{"formula": "YHfIr2Al", "sg": "I-4m2", "case": "using the YTiIr2Al cell parameters", "xc": "r2SCAN meta-GGA", "mean distance to the nearest neighbour [Å]": 2.657, "mean distance from the Hf site to its 8 nearest neighbours [Å]": 2.701}
{"formula": "LaGaF6", "sg": "R-3", "case": "using the LaRhF6 cell parameters", "xc": "DFT (PBEsol)", "mean distance to the nearest neighbour [Å]": 1.952, "mean distance from the Ga site to its 6 nearest neighbours [Å]": 1.899}
{"formula": "Pd3Zn2Al", "sg": "Cmmm", "case": "using the Cu3Zn2Al cell parameters", "xc": "r2SCAN meta-GGA", "mean distance to the nearest neighbour [Å]": 2.523, "mean distance from the Pd site to its 8 nearest neighbours [Å]": 2.538}
{"formula": "TaW3Mo4", "sg": "Pmmm", "case": "biaxially strained by +1.5% in the (100) plane, cell otherwise fixed", "xc": "r2SCAN meta-GGA", "mean distance to the nearest neighbour [Å]": 2.758, "shortest distance from W to its first shell of neighbours [Å]": 2.738, "longest distance from W to its first shell of neighbours [Å]": 2.786}
{"formula": "ordered Nb0.5Ta1.5Si", "sg": "Fmm2", "case": "using the HfTa3Si2 cell parameters", "xc": "r2SCAN meta-GGA", "mean distance to the nearest neighbour [Å]": 2.620, "mean distance from the Nb site to its 15 nearest neighbours [Å]": 3.049}
{"formula": "Mn2CoAl", "sg": "F-43m", "case": "+4.5% shear strain between [110] and [001]", "xc": "r2SCAN meta-GGA", "mean distance to the nearest neighbour [Å]": 2.492, "shortest distance from Co to its first shell of neighbours [Å]": 2.482, "longest distance from Co to its first shell of neighbours [Å]": 2.639}
{"formula": "Ga4NP2As", "sg": "Pmm2", "case": "on the lattice of Al4NP2As", "xc": "r2SCAN meta-GGA", "mean distance to the nearest neighbour [Å]": 2.236, "mean distance from the Ga site to its first shell of neighbours [Å]": 2.249}
{"formula": "Sn2Cd3SeTe4", "sg": "R-3m", "case": "using the Sn2Ge3SeTe4 cell parameters", "xc": "rVV10", "mean distance to the nearest neighbour [Å]": 3.088, "mean distance from the Cd site to its 3 nearest neighbours [Å]": 3.081}